Task: estimate the DFT (r2SCAN) result for a H interstitial in HfMgN₂ [I4₁/amd].
Answer: relaxation volume of one H interstitial 1.8 Å3